Calculated properties

DFT-PBEsol run on zinc blende MgSe finished: static k value = 7